With PET-OMAD-S (machine-learned potential), we obtain for ordered Sc0.5Ga0.5N [P3m1] (biaxial ε_∥ = +1%, (11-20) plane) an elastic strain energy of 1.956 meV/atom and an average in-plane stress (σ_xx + σ_yy)/2 (tensile > 0) of 2.476 GPa.
With Stillinger-Weber (force field), we obtain for a 2D sheet of ordered W0.75Mo0.25S1.75Te0.25 (in-plane ε_xx = ε_yy = +1.2%) an elastic strain energy of 3.545 meV/atom and an average in-plane stress (tensile positive) of 1.578 N/m.
With PET-OMat-S (machine-learned potential), we obtain for ZrFe6Si6 [Cmmm] (uniaxial strain ε = +2.25% along [1-100]) an elastic strain energy of 3.413 meV/atom and a uniaxial stress σ (positive in tension) of 3.844 GPa.
Calculations on ordered Mg0.5Cd0.5SnP2 [I-4] (biaxial ε_∥ = +1%, (001) plane) with PET-OMat-S (machine-learned potential) yield an elastic strain energy of 1.176 meV/atom and an average in-plane stress (σ_xx + σ_yy)/2 (tensile > 0) of 0.720 GPa.
Calculations on Cd4SeTe3 [P3m1] (+1% biaxial strain in the (0001) plane) with DFT-PBE yield an elastic strain energy of 1.148 meV/atom and an average in-plane stress (σ_xx + σ_yy)/2 (tensile > 0) of 0.645 GPa.
With rigid-ion Morse (force field), we obtain for MgNi3O4 [R-3m] (+1.2% biaxial strain in the (11-20) plane) an elastic strain energy of 3.050 meV/atom and an average in-plane stress (σ_xx + σ_yy)/2 (tensile > 0) of 4.312 GPa.
With DFT-PBEsol, we obtain for Sr2AlNbO6 (strontium aluminum niobate) [P4/mmm] (biaxial ε_∥ = -2%, (100) plane) an elastic strain energy of 12.09 meV/atom and an average in-plane stress (σ_xx + σ_yy)/2 (tensile > 0) of -8.230 GPa.
With PET-OMat-S (machine-learned potential), we obtain for SrCa3Si8 [C222] (-3.6% uniaxial strain along [010], other dimensions held) an elastic strain energy of 16.30 meV/atom and a uniaxial stress σ (positive in tension) of -7.067 GPa.
With DFT-PBEsol, we obtain for InAlO3 [R32] (biaxial ε_∥ = -2%, (10-10) plane) an elastic strain energy of 9.220 meV/atom and an average in-plane stress (σ_xx + σ_yy)/2 (tensile > 0) of -6.773 GPa.
With PET-OMAD-S (machine-learned potential), we obtain for ordered Si0.5Sn0.5 [Cm] (biaxial ε_∥ = +1.5%, (001) plane) an elastic strain energy of 3.273 meV/atom and an average in-plane stress (σ_xx + σ_yy)/2 (tensile > 0) of 1.313 GPa.
With PET-MAD-S 1.6 (machine-learned potential), we obtain for TiWVC2 [R3m] ((0001) plane strained biaxially by +3.6%, remaining dimensions unchanged) an elastic strain energy of 44.23 meV/atom and an average in-plane stress (σ_xx + σ_yy)/2 (tensile > 0) of 16.81 GPa.
Calculations on wurtzite cadmium monosulfide (biaxial ε_∥ = +2.4%, (11-20) plane) with Stillinger-Weber (force field) yield an elastic strain energy of 11.58 meV/atom and an average in-plane stress (σ_xx + σ_yy)/2 (tensile > 0) of 3.033 GPa.
Calculations on ordered Si0.5Ge0.4Sn0.1 [R3m] ((0001) plane strained biaxially by +1.6%, remaining dimensions unchanged) with PET-OMAD-S (machine-learned potential) yield an elastic strain energy of 5.961 meV/atom and an average in-plane stress (σ_xx + σ_yy)/2 (tensile > 0) of 2.587 GPa.
With GFN1-xTB (tight binding), we obtain for Bi2Se3 (dibismuth triselenide) [Pnma] (biaxial ε_∥ = +2%, (100) plane) an elastic strain energy of 6.777 meV/atom and an average in-plane stress (σ_xx + σ_yy)/2 (tensile > 0) of 2.099 GPa.
With SevenNet-l3i5 (machine-learned potential), we obtain for Co2Ni3Si10 [Immm] (+1.5% shear deformation between [100] and [001]) an elastic strain energy of 0.175 meV/atom and a tangential stress of 0.287 GPa.
Calculations on FeAl (iron monoaluminide) [Pm-3m] (biaxial ε_∥ = +0.8%, (001) plane) with PET-OMat-S (machine-learned potential) yield an elastic strain energy of 0.780 meV/atom and an average in-plane stress (σ_xx + σ_yy)/2 (tensile > 0) of 1.286 GPa.
With rev-vdW-DF2, we obtain for CdPTe3 [R-3] (+3.6% shear deformation between [1-100] and [11-20]) an elastic strain energy of 2.394 meV/atom and a tangential stress of 0.708 GPa.
With DFT-PBEsol, we obtain for 14H-carborundum (biaxial ε_∥ = -1.6%, (0001) plane) (remark: doubtful) an elastic strain energy of 11.07 meV/atom.
Calculations on Ga3AsSb2 [I-4m2] (biaxial ε_∥ = +4.5%, (001) plane) with MACE-MPA-0 (machine-learned potential) yield an elastic strain energy of 21.64 meV/atom and an average in-plane stress (σ_xx + σ_yy)/2 (tensile > 0) of 2.688 GPa.
Calculations on ordered GaSe0.875S0.125 [P3m1] (biaxial ε_∥ = +0.5%, (0001) plane) with PBE+D3(BJ) yield an elastic strain energy of 0.321 meV/atom and an average in-plane stress (σ_xx + σ_yy)/2 (tensile > 0) of 0.546 GPa.
With DFT-PBEsol, we obtain for wurtzite magnesium telluride [P63mc] (biaxial ε_∥ = -4.5%, (0001) plane) an elastic strain energy of 26.41 meV/atom and an average in-plane stress (σ_xx + σ_yy)/2 (tensile > 0) of -2.901 GPa.
With GFN1-xTB (tight binding), we obtain for WSSe [P-6m2] (biaxial ε_∥ = +1%, (0001) plane) an elastic strain energy of 2.586 meV/atom and an average in-plane stress (σ_xx + σ_yy)/2 (tensile > 0) of 2.199 GPa.
With SevenNet-l3i5 (machine-learned potential), we obtain for pyrite-type HAlO2 (uniaxial strain ε = +0.8% along [001]) an elastic strain energy of 0.481 meV/atom and a uniaxial stress σ (positive in tension) of 2.771 GPa.
Calculations on Co3Ni2Si10 [Immm] (biaxial ε_∥ = -3%, (100) plane) with DFT-PBE yield an elastic strain energy of 25.98 meV/atom and an average in-plane stress (σ_xx + σ_yy)/2 (tensile > 0) of -11.03 GPa.
With PET-OMat-S (machine-learned potential), we obtain for Si3Ge5 [Pmm2] (+1.5% biaxial strain in the (100) plane, other dimensions held) an elastic strain energy of 5.082 meV/atom and an average in-plane stress (σ_xx + σ_yy)/2 (tensile > 0) of 2.369 GPa.
With DFT-PBE, we obtain for La2NP [R-3m] (-1% biaxial strain in the (0001) plane) an elastic strain energy of 2.362 meV/atom and an average in-plane stress (σ_xx + σ_yy)/2 (tensile > 0) of -1.642 GPa.
With MACE-MPA-0 (machine-learned potential), we obtain for Hf2TaNbC4 [C2/m] (+3% biaxial strain in the (001) plane) an elastic strain energy of 42.93 meV/atom and an average in-plane stress (σ_xx + σ_yy)/2 (tensile > 0) of 18.15 GPa.
With MACE-MPA-0 (machine-learned potential), we obtain for TiWO5 [Amm2] (biaxial ε_∥ = +1.5%, (100) plane) an elastic strain energy of 7.653 meV/atom and an average in-plane stress (σ_xx + σ_yy)/2 (tensile > 0) of 5.792 GPa.
With DFT-PBE, we obtain for galena (lead monosulfide) [Fm-3m] (biaxial ε_∥ = -1.5%, (001) plane) an elastic strain energy of 5.978 meV/atom and an average in-plane stress (σ_xx + σ_yy)/2 (tensile > 0) of -2.321 GPa.
Calculations on a 2D sheet of AlCl3 (aluminium trichloride) (in-plane ε_xx = ε_yy = +2%) with DFT-PBEsol yield an elastic strain energy of 4.665 meV/atom and an average in-plane stress (tensile positive) of 0.997 N/m.
Calculations on ferroelectric lithium metatantalate [R3c] (biaxial ε_∥ = -1%, (0001) plane) with DFT-PBE yield an elastic strain energy of 1.808 meV/atom and an average in-plane stress (σ_xx + σ_yy)/2 (tensile > 0) of -2.366 GPa.
With PET-OMat-S (machine-learned potential), we obtain for corundum-type Mg4Ta2O9 [P-3c1] (biaxial ε_∥ = +3%, (11-20) plane) an elastic strain energy of 15.94 meV/atom and an average in-plane stress (σ_xx + σ_yy)/2 (tensile > 0) of 7.331 GPa.